First-principles data

IrAl [Pm-3m, No. 221], Br trapped at a vacancy of Al, Br coordination: 8 Ir + 6 Al by r²SCAN (remark: the real crystal is probably full of vacancies, unlike this ideal one) → shortest Br-Ir distance 2.72 Å, shortest Br-Al distance 3.00 Å, distance of Br from the nearest ideal Al site (a vacated one) 0.00 Å